Within SevenNet-l3i5 (machine-learned potential), DyZnAl (P-62m, #189) (remark: without LO-TO splitting) is found to have a highest-frequency Γ mode without LO–TO splitting of 221 1/cm.